bare Ru(0001), reaction Ru(dmbd)(CO)3 → Ru(dmbd)(CO)2* + CO* (dissociative adsorption; dmbd = 2,3-dimethylbutadiene), 1.01 nm² cell by r²SCAN+rVV10 -> Bader charge of the reacting C atom at the transition state 0.70 e